crystal  space group  system  theory  remark  ionisation energy [eV]  experiment
BiSb3STe5  Cm  sheet, 2 layers  PBE+D3(BJ)  doubtful  4.5  -
alumotantite (AlO4Ta)  -  (010) face, 11.3 Å film  HSE06@PBE  -  8.3  -
wurtzite GaAs  P63mc  (10-10) surface, 10.3 Å film  HSE06@PBE  -  5.2  GaAs (phase not stated): ionisation energy 5.47 eV (photothreshold)
rutile HfO2(001)  -  6.4 Å film  HSE06@PBE  -  7.7  -
AsGa2P(010)  Cm  11.7 Å film  PBE+D3(BJ)  -  5.2  -
PbSi(11-20)  P6_3mc  8.8 Å film  PBE+D3(BJ)  -  4.5  -
Al2AsSb(11-20)  R3m  10.5 Å film  DFT-PBE  -  5.0  -
beta-GaN(110)  -  8.0 Å film  vdW-DF  -  5.8  GaN (P63mc): ionisation energy 7.5 eV (p-type; sum of electron affinity and band gap)
GeSn(10-10)  P6_3mc  11.1 Å film, hydrogen-capped  DFT-PBE  -  4.4  -
CGeSi2(11-20)  P3m1  6.8 Å film  MS2  -  4.6  -
LiO3Ta(100)  Cmcm  6.6 Å film  DFT-PBEsol  -  7.9  -
PtSSe3Sn  -  two-dimensional crystal  DFT-PBEsol  -  5.5  -
MoSe2  -  phosphorus at the selenium position in a sheet, 7.14% P  DFT-PBE  -  5.2  -
B3 OZn(110)  -  4.9 Å film  DFT-PBE  -  5.9  OZn (P63mc): ionisation energy 7.82 eV (photothreshold)
Ge2Si  Cmcm  (001) surface, 9.9 Å film, hydrogen-capped  HSE06@PBE  -  4.7  -
Hf4S4Se3Te  -  two-dimensional crystal  PW91  -  5.4  -
BrIS2Sb2  -  two-dimensional crystal  HSEsol  -  6.2  -
AuNaO2(100)  C2/m  6.0 Å film  DFT-PBE  -  5.7  -
Bi2MnSe2Te2  R-3m  two-dimensional crystal, 1 layer  DFT (LDA)  -  4.9  -
beta-Y2Si2O7  C2/m  (110) surface, 16.3 Å film  HSE06@PBE  -  7.6  -
CaCuP(11-20)  P6_3/mmc  4.0 Å film  DFT (r2SCAN)  -  3.8  -
ScAlN2  R-3m  (11-20) surface, 9.1 Å film  DFT-PBEsol  -  3.8  -
MgHg2STe2  P3m1  (11-20) surface, 6.7 Å film  DFT-PBEsol  -  5.3  -
Sn3GeO4  I4mm  sheet, 2 layers  rev-vdW-DF2  doubtful  4.8  -